Computed values

crystal & space group & case & method & remark & result \\
\hline
SiH$_{2}$I$_{2}$* → SiH$_{2}$I* + I* on a RuSi(110) slab (CsCl type, Ru/Si-terminated) with a preadsorbed Si coverage of 14.4 nm⁻² & - & simulation cell of 0.97 nm² in the surface plane & RPBE//rev-vdW-DF2 & it binds differently on the clean surface; the clean surface's value is doubtful & ΔE$_{TS}$ relative to the clean surface (gas-phase reference for both) 1.68 eV \\
Bi_3 cluster on 1L-MoTe$_{2}$ & - & no reaction with the surface & rev-vdW-DF2 & the same calculation in r2SCAN+rVV10 missed its lab check & energy of the heaped or upright form relative to the flat-lying form 1.01 eV \\
ScAl & Pm$\bar{3}$m & freestanding 1.86 nm thick membrane with (100) surface orientation, made, 11 atomic planes, both outermost planes Al, [010] transport at 300 K & PBEsol on rescaled r2SCAN geometries & not checked against measurements & ballistic conductance normalised to width 9.26 G₀/nm; area-normalized ballistic conductance 0.390 ×10¹⁵ S/m²; ballistic conductance per area normalized to the bulk value 1.05; (σ/τ)/(σ/τ)_bulk at equal constant τ 1.03 \\
diffusion of the pair of substitutional S and a vacancy on Si sites along the coincidence interface of C54 TiSi2(001) with Ru(0001) & - & matched at 1:3 surface cells, rotated by 29.9°, Ru strained by 2% and 1.4%, with a the shortest axis and c the longest & DFT-PBEsol & the same calculation in r2SCAN missed its lab check; an idealized interface & ΔE$_{m}$ ([110]) 0.51 eV; activation energy for in-plane migration normal to [110] 0.51 eV; excess migration barrier over bulk for the easiest direction -0.48 eV; migration barrier in the easiest direction minus the bulk's, plus the segregation energy -0.77 eV \\
amorphous In-Ga oxide (In:Ga = 1:5) & - & O atom (bonded to 1 In and 2 Ga; 2.81 Å from the defect) at an O vacancy with one H 3.0 Å away (charge -1; as H on metal; the missing O was bonded to 3 Ga; the metals nearest to the vacant site are Ga at 1.4 Å, Ga at 1.7 Å, Ga at 2.2 Å, Ga at 3.5 Å and Ga at 3.5 Å) & HSE06 on r2SCAN geometries & such values missed their lab check; a learned potential made the glass; metals trap two of the electrons, and in HSE06 such forms are almost never as stable as charge +1; includes a lasting rearrangement of the glass & electric quadrupole coupling constant C_Q of the O-17 nucleus 5.81 MHz \\
aqueous-phase HCl attack cleaving the Hf–N linkage of the HfF$_{3}$-NH$_{2}$ cluster representing an oxidized hafnium nitride surface & - & route starting with metal binding of the new group, in 1 M pre-associated etchant with 3 extra explicit solvent waters & PBE0-D3(BJ)/SMD//B3LYP-D4 & this method missed its lab check; the metal has fewer neighbors than in many solids, so may react far more easily than its film; the metal may hold too few waters; ωB97M-V's barriers on metals are below measured ones & Gibbs free energy barrier at 25 °C (largest rise from the reactants or any preceding minimum) 50.3 kJ/mol; log10 of the Eyring rate constant per bond (s⁻¹) at 25 °C and 1 M preassociated etchant 4.0 \\
Mg/Nb co-substituted Pca2₁ HfO$_{2}$ (Mg on 3.12% of cation sites, Nb on 6.25% of cation sites) & - & fully relaxed, one Hf$_{29}$Nb$_{2}$MgO$_{64}$ special quasirandom structure (SQS), single-domain, x_1 along the long axis and x_3 along P, with P referenced to fluorite & DFT (LDA) & not checked against measurements & piezoelectric strain constant d$_{33}$ -2.5 pm/V; piezoelectric strain constant d$_{31}$ -1.8 pm/V; piezoelectric strain constant d$_{32}$ -1.9 pm/V; piezoelectric strain constant d$_{15}$ -1.9 pm/V; piezoelectric strain constant d$_{24}$ 7.7 pm/V; d$_{33,f}$ with in-plane substrate clamping, along c -3.75 pm/V \\
a-InGaZnO (In:Ga:Zn = 2:1:1) with one O atom replaced by F & - & original O-site coordination: 1 Ga + 2 In at 1.87, 2.10 and 2.25 Å, respectively & DD-PBE0 & a learned potential made the glass; not checked against measurements; one site in one model & Fermi level, counted upwards from the conduction band minimum, at which the ion takes two electrons and parts into a neutral O vacancy and a distant ion (charge +1) 0.46 eV \\
the second transition state in the aqueous cleavage of the B-O bond of B(OH)2-OSi(OH)3 (a cluster model of borosilicate glass) by F⁻ & - & 6 further explicit waters, etchant at 1 mol/L, associative path; at this point: B-O breaks & B3LYP-D4/C-PCM & - & internuclear distance of the scissile B–O bond to the leaving group 2.284 Å; imaginary-mode frequency ν$_{i}$ (magnitude) 121 cm⁻¹ \\
Si$_{2}$H$_{6}$ adsorbed on the Si-terminated (011) surface of MnP-type RhSi (axes b < a < c) with 8.8 Cl per nm² adsorbed beforehand & - & simulation cell of 1.58 nm² in the surface plane & r2SCAN+rVV10//rev-vdW-DF2 & the same calculation in rev-vdW-DF2 missed its lab check on clean surfaces; an adsorbed state may be short-lived; it binds differently on the clean surface & ΔΔE_ads vs. clean surface (positive = weaker binding) 0.72 eV \\
hafnon (hafnium(IV) silicate) & - & aluminum–titanium complex (AlSi–TiHf), most stable geometry for each charge state & DFT-HSE06 & not checked against measurements & relaxation volume in charge state +1 with the Fermi level at the valence band maximum -1.3 Å^3; defect relaxation volume in charge state +1 at E$_{F}$ = E$_{CBM}$ 2.7 Å^3 \\
ordered Hf$_{0.5}$Zr$_{0.5}$O$_{2}$ & Pc & nitrogen–nitrogen complex (NO–NO), polar orthorhombic phase, Hf, Zr alternating by (001) plane, charge +3, spin 1/2, O site (2 Hf, 1 Zr, mean 2.11 Å) plus O site (2 Hf, 2 Zr, mean 2.19 Å), approx. C1 symmetry & DFT-HSE06 & - & total spin population on the Hf atoms 0.04 electrons; total spin population on the N atoms 0.78 electrons; total spin population on the O atoms 0.12 electrons; total spin population on the Zr atoms 0.06 electrons \\
W on Ga's site with added H near the interface of amorphous Al2O3 on β-Ga2O3(-201) & - & 7.0 Å into β-Ga$_{2}$O$_{3}$ from interface 1 & DFT-r2SCAN & one site in one model; not checked against measurements & binding energy E$_{b}$ referenced to an isolated H atom, positive for a bound state, with the defect charge unchanged at 0 1.39 eV \\
diantimony tritelluride & - & Te primary knock-on atom (PKA), tetradymite structure, PKA bonded to 6 Sb, 140-atom supercell at 0 K, r2SCAN+rVV10 lattice constants, recoil direction [0.09 0.91 -1 -0.23], 41° off the nearest bond direction, impact parameter 0.9 Å to the Te atom 4.3 Å ahead & r2SCAN molecular dynamics & - & greatest distance of the primary recoil atom from its original site for an initial kinetic energy of 6.91 eV 1.80 Å; greatest distance of the primary recoil atom from its original site for an initial kinetic energy of 9.95 eV 2.72 Å; greatest distance of the primary recoil atom from its original site for an initial kinetic energy of 11.9 eV 3.42 Å; greatest distance of the primary recoil atom from its original site for an initial kinetic energy of 14.3 eV 3.95 Å; greatest distance of the primary recoil atom from its original site for an initial kinetic energy of 15.7 eV 4.19 Å; greatest distance of the primary recoil atom from its original site for an initial kinetic energy of 17.2 eV 4.47 Å \\
titanium diboride & P6/mmm & migration of the iridium interstitial & DFT-r2SCAN & not checked against measurements & E$_{m}$ in the (001) plane 1.73 eV; upper bound on the migration barrier for three-dimensional diffusion 2.97 eV; relative energy of the true interstitial configuration, referenced to the most stable configuration with the atom on a host site 1.25 eV; interstitial migration energy E$_{m}$ along a path that never takes a substitutional site 0.48 eV \\
diffusion of the pair of substitutional S and a vacancy on Al sites along the (101)[010] symmetric tilt grain boundary in θ-CuAl2 & - & - & DFT-r2SCAN & not checked against measurements; a path might leave an antisite behind; a lower structure of the clean boundary exists & ΔE$_{m}$ ([010]) 1.15 eV; ΔE$_{m}$ ([$\bar{1}$01]) 1.15 eV; excess migration barrier over bulk for the easiest direction 0.25 eV; migration barrier in the easiest direction minus the bulk's, plus the segregation energy -0.28 eV \\
pristine (010) facet of β-phase Ga$_{2}$O$_{3}$ & - & surface Ga atom (bonded to 3 O, and to O of the adsorbate; 0.1 Å below the adsorbate-free surface's top heavy atom; Ga-O 1.76 to 1.87 Å, Ga-adsorbate O 1.94 Å) beside reacted HCOOH (split into CHO2 (on Ga) and H (on O)), at a coverage of 0.73/nm² & r2SCAN ΔSCF on r2SCAN+rVV10 geometries & its lab check passed, but had no case like this; the surface is metastable, as it has a lower form; its calibration, in a metal, may not carry over; other products may be lower & Ga 2p3/2 core ionization energy (relative to the vacuum level of the surface with no adsorbate, calibrated using one experimental peak) 1123.04 eV \\
gas-phase oxidative addition Ru(Me-amd)2(CO) + CH4 → RuH(Me-amd)2(CH3)(CO) & - & Me-amd: N,N'-dimethylacetamidinate & ωB97M-V on a saddle from the learned potential OrbMol-v2 & not checked against measurements; DFT didn't confirm this saddle & saddle-point electronic energy relative to the reactant asymptote on the singlet PES (step 1 of 2) 17.8 kJ/mol \\
Br-terminated Ge(111) with one Br per top-layer Ge atom & - & etch step (*Ge)3GeBr + H2O(g) + H2O(g) → (*Ge)3Ge(OH) + HBr(g) + H2O(g) (H2O replacing Br, with a second H2O as the proton's relay), lateral cell area of 1.25 nm² & transition-state theory on rev-vdW-DF2//r2SCAN+rVV10 & r2SCAN+rVV10 missed its lab check on barriers; a higher saddle may lie on the way & log10(k/s⁻¹) from the adsorbed state at 25 °C -11.2; log10(k/s⁻¹) from the adsorbed state at 250 °C -2.9; log10(k/s⁻¹) from the adsorbed state at 600 °C 1.3 \\
a-GaZnO (Ga:Zn = 2:1) & - & Zn atom (bonded to 4 O; 3.25 Å from the defect) at an O vacancy (charge 0; the missing O was bonded to 3 Ga; nearest metals Ga at 1.4 Å, Ga at 1.9 Å, Ga at 2.7 Å, Zn at 3.2 Å and Ga at 3.5 Å) & DFT-r2SCAN & such values missed their lab check; a learned potential made the glass & ⁶⁷Zn quadrupolar coupling constant C_Q 12.8 MHz; quadrupole asymmetry parameter η 0.56 \\
clean GaAs(110) surface with an adsorbed In_2 cluster & - & minimum-energy surface-parallel geometry & r2SCAN+rVV10 & the flat form isn't level & shortest In-In distance in the cluster 3.57 Å; shortest interatomic distance to Ga in the surface 2.77 Å; net Bader charge of the cluster 0.77 e; total Hirshfeld spin moment of the cluster 0.0 Bohr magnetons; E$_{adh}$ (vs. isolated cluster at its as-adsorbed geometry, positive if bound) 3.21 eV \\
β-Si$_{3}$N$_{4}$(0001) functionalized with NH$_{2}$ at 6.0/nm² and NH at 6.0/nm² & - & band of the Si-N stretch of NH2 bonded to Si (one mode per cell) at the reacting site after the step N-H* + SiH3(NiPr2) → N-SiH3* + HNiPr2, lateral cell size 1.5 nm² & DFT-PBEsol & the product may have lower forms & avg. bond length (stretching bonds) 1.731 Å \\
luzonite-type Ga$_{0.75}$Al$_{0.25}$As & - & aluminum-site hafnium (HfAl), ordered phase of the alloy & DD-RSH-CAM & this method missed its lab check & upper limit of the stable charge-state range 1 e; minimum stable charge q$_{min}$ 0.00 e \\
gallium mononitride & - & gallium-site rhenium (ReGa), charge +1, spin 1/2, about Cs symmetry, nucleus: Ga with 4 N at 1.93 to 1.97 Å, 3.15 Å from the atom with the most spin & DFT-HSE06 & the isotropic part lacks core polarization & isotropic hf interaction constant a of ⁶⁹Ga -7.31 MHz; anisotropic part (A∥ − a$_{iso}$)/2 of the ⁶⁹Ga hyperfine interaction 0.51 MHz \\